First-principles data

Within r²SCAN+rVV10, a V3C2(011) slab (Cmcm, no. 63) is found to have a surface energy of 3.16 J m⁻².
Within r2SCAN, the (111) surface of Ca2AuGa7 (P4mm) is found to have a surface energy of 0.84 J m⁻².
Within r²SCAN+rVV10, a Ga2BaSe4(010) slab (Cccm, no. 66) is found to have a surface energy of 0.52 J m⁻².
a Pt5ScGe(113) slab (P4/mmm, no. 123) was studied in r2SCAN, where its surface energy equals 1.81 J m⁻².
Within r2SCAN, a Mo17FeN36(001) slab (Cm, no. 8) is found to have a surface energy of 1.88 J m⁻².
Within r²SCAN+U, a Ni3Zn4Mg24SrO32(103) slab (I4/mmm, no. 139) (remark: perhaps lowered by a distortion) is found to have a surface energy of 1.53 J m⁻².
Within r2SCAN, a Pt3Si4(110) slab (C2/m, no. 12) is found to have a surface energy of 1.10 J m⁻².
a Cu3IrLa2(11-20) slab (R-3m, no. 166) was studied in r2SCAN, where its surface energy equals 0.88 J m⁻².
a Ga9Ni2Sr3(010) slab (Immm, no. 71) (spin polarization neglected) was studied in r²SCAN+rVV10, where its surface energy equals 0.95 J m⁻².
Within r²SCAN+rVV10, a CsTeSe3(10-2) slab (P21/c, no. 14) is found to have a surface energy of 0.24 J m⁻².
a TaLiTeO6(10-10) slab (R3, no. 146) was studied in r²SCAN+rVV10, where its surface energy equals 1.65 J m⁻².
a GaNi2(10-13) slab (P63/mmc, no. 194) (spin polarization neglected) was studied in r2SCAN, where its surface energy equals 1.89 J m⁻².
The (01-1) surface of Y15Ag16RhSe32 (P1) was studied in r2SCAN (remark: perhaps lowered by a distortion), where its surface energy equals 0.58 J m⁻².
a CuPt3Y2(02-21) slab (R-3m, no. 166) was studied in r2SCAN, where its surface energy equals 1.59 J m⁻².
Within r2SCAN, a GaCa2SbO6(11-20) slab (R-3, no. 148) is found to have a surface energy of 1.37 J m⁻².
a SnCdCuAgSe4(101) slab (I-4, no. 82) was studied in r2SCAN, where its surface energy equals 0.33 J m⁻².
Within r2SCAN, a Zn2MgTe3(010) slab (Cc, no. 9) is found to have a surface energy of 0.33 J m⁻².
Within r2SCAN, the (211) surface of Sr2CaAlO4F (Ima2) is found to have a surface energy of 1.13 J m⁻².
Within r2SCAN, the (010) surface of Ta4Ga2C (Pbam) is found to have a surface energy of 2.57 J m⁻².
a garnet Nd3Li3Te2O12(110) slab was studied in PBEsol, where its surface energy equals 1.14 J m⁻².
Within r2SCAN, the (5-1-43) surface of Nb8Rh (R-3) is found to have a surface energy of 2.59 J m⁻².
a β-NaFeO2-type magnesium tin nitride(210) slab was studied in r2SCAN, where its surface energy equals 1.87 J m⁻².
The (001) surface of RbLa20Ag3S32 (I-4) was studied in r2SCAN, where its surface energy equals 0.69 J m⁻².
a ZnCu18Sr17P18(311) slab (C2, no. 5) was studied in r2SCAN, where its surface energy equals 0.91 J m⁻².
The (210) surface of Nb4CrSi3 (I4/mcm) was studied in r2SCAN, where its surface energy equals 2.50 J m⁻².
Within r2SCAN, a Pb2P3O10(010) slab (Cm, no. 8) is found to have a surface energy of 0.38 J m⁻².
Within r²SCAN+rVV10, a Ga5AgTe8(001) slab (P-42m, no. 111) (remark: may be polar) is found to have a surface energy of 0.43 J m⁻².
Within r2SCAN, the (211) surface of PmAu5 (F-43m) is found to have a surface energy of 1.00 J m⁻².
Within r²SCAN+U, a triclinic cobalt metavanadate(110) slab is found to have a surface energy of 0.55 J m⁻².
Within r²SCAN+rVV10, the (01-15) face of Ba3Mn2O8 (barium manganate(V)) (R-3m, no. 166) is found to have a surface energy of 0.77 J m⁻².
Within PBEsol, a Ni5B2(31-1) slab (C2/c, no. 15) (spin polarization neglected) is found to have a surface energy of 2.84 J m⁻².
The (102) surface of K2MnO4 (Pnma) was studied in r2SCAN, where its surface energy equals 0.30 J m⁻².